DFT results

According to r2SCAN+SOC, the LaGa$_2$Ge$_2$ (11$\bar{2}$0) surface (P$\bar{3}$m1, no. 164) (film 8.8 angstroms in thickness) has a density of states within about 0.2 eV of the Fermi energy of 0.529 states/eV per atom. At the r²SCAN level, the Ag$_8$As (100) surface (I4/mmm, no. 139) (film 4.3 angstroms in thickness) (remark: doubtful) shows a density of states within about 0.2 eV of the Fermi energy of 0.404 states/eV per atom. According to BEEF-vdW, the (010) surface of Ba3TcO6 (C2/m) (12.0 Å film) has a density of states within about 0.2 eV of the Fermi energy of 0.835 states/eV per atom. At the PBEsol level, a thin film exposing the (111) face of Mn$_8$N (approximately 8 Å thick) (remark: doubtful) shows a density of states within about 0.2 eV of the Fermi energy of 0.932 states/eV per atom, an electron spin polarization in an energy window around E$_F$ of -28.40 % and a largest local spin magnetic moment μ$_{spin}$ of 2.815 μB. According to vdW-DF-cx, a thin film exposing the (001) face of Ca$_2$ScO$_3$ (approximately 10 Å thick, {110} in cubic notation, with strontium replacing the outermost calcium) has a density of states within about 0.2 eV of the Fermi energy of 0.257 states/eV per atom. At the r²SCAN level, Zr$_3$RhPd$_2$Al$_3$ (P$\bar{6}$2m, no. 189) shows a density of states within about 0.2 eV of the Fermi energy of 0.573 states/eV per atom. At the HSE12 level, the Mg$_4$NbRh$_5$ (101) surface (P4/mmm, no. 123) (film 12.2 angstroms in thickness) shows a density of states within about 0.2 eV of the Fermi energy of 0.318 states/eV per atom. At the HISS level, the Mg$_5$Pd$_4$Ni (101) surface (P4/mmm, no. 123) (film 11.8 angstroms in thickness) (remark: doubtful) shows a density of states within about 0.2 eV of the Fermi energy of 0.310 states/eV per atom. At the r2SCAN+SOC level, the Zr$_4$Al (110) surface (I4/m, no. 87) (film 9.9 angstroms in thickness) shows a density of states within about 0.2 eV of the Fermi energy of 1.265 states/eV per atom. At the r2SCAN+SOC level, the Co$_5$Pd (110) surface (P4/mmm, no. 123) (film 3.6 angstroms in thickness) shows a density of states within about 0.2 eV of the Fermi energy of 0.837 states/eV per atom, a largest local spin magnetic moment μ$_{spin}$ of 2.022 μB and a highest atom-resolved orbital moment m$_L$ in absolute value of 0.076 μB. According to optB88-vdW, the (001) surface of Ti2Ge (P4/nmm) (14.2 Å film) has a density of states within about 0.2 eV of the Fermi energy of 0.863 states/eV per atom. At the LDA level, the (110) surface of Sc5GeS4 (I4/m) (11.7 Å film) shows a density of states within about 0.2 eV of the Fermi energy of 0.520 states/eV per atom. According to BLYP, the YPdBi$_2$ (100) surface (P4/nmm, no. 129) (film 4.6 angstroms in thickness) (remark: doubtful) has a density of states within about 0.2 eV of the Fermi energy of 0.612 states/eV per atom. According to WC, the (110) surface of Y2RuCo (Fm-3m) (7.1 Å film) has a density of states within about 0.2 eV of the Fermi energy of 1.280 states/eV per atom, an electron spin polarization in an energy window around E$_F$ of -50.37 % and a largest local spin magnetic moment μ$_{spin}$ of 0.895 μB. According to r2SCAN+SOC, the Sc$_6$ZnTe$_2$ (10$\bar{1}$0) surface (P$\bar{6}$2m, no. 189) (film 13.3 angstroms in thickness) has a density of states within about 0.2 eV of the Fermi energy of 1.109 states/eV per atom. According to r2SCAN+SOC, the Sr$_3$MgIn$_2$ (110) surface (P4/mmm, no. 123) (film 11.5 angstroms in thickness) (remark: doubtful) has a density of states within about 0.2 eV of the Fermi energy of 0.732 states/eV per atom. At the GAM level, Mg$_3$ScNi$_4$ (P4/mmm, no. 123) shows a density of states within about 0.2 eV of the Fermi energy of 0.605 states/eV per atom. According to HSE06, the (10-10) surface of HfPtGe (P-62m) (11.6 Å film) has a density of states within about 0.2 eV of the Fermi energy of 0.483 states/eV per atom. According to HSE06, the Sc$_2$Au$_2$Zn$_3$ (100) surface (C2/m, no. 12) (film 4.4 angstroms in thickness) has a density of states within about 0.2 eV of the Fermi energy of 0.451 states/eV per atom. At the LDA level, the Y$_5$Te (110) surface (P4/mmm, no. 123) (film 13.4 angstroms in thickness) shows a density of states within about 0.2 eV of the Fermi energy of 1.399 states/eV per atom. According to HSE06, the Pd$_4$Te (110) surface (P$\bar{4}$2$_1$c, no. 114) (film 7.6 angstroms in thickness) has a density of states within about 0.2 eV of the Fermi energy of 0.447 states/eV per atom. At the HSE06 level, the (10-10) surface of CaAg4ZnGa2 (R-3m) (5.1 Å film) (remark: doubtful) shows a density of states within about 0.2 eV of the Fermi energy of 0.325 states/eV per atom. According to HSE06, the (10-10) surface of Mg6PtAg2 (P-3m1) (8.1 Å film) (remark: doubtful: the cells may differ in a second way, such as a distortion that only some of them made, so their differences needn't come from the stated change) has a density of states within about 0.2 eV of the Fermi energy of 0.362 states/eV per atom. At the WC level, the Mo$_4$Rh$_5$Zn (110) surface (P4/mmm, no. 123) (film 3.9 angstroms in thickness) shows a density of states within about 0.2 eV of the Fermi energy of 1.007 states/eV per atom.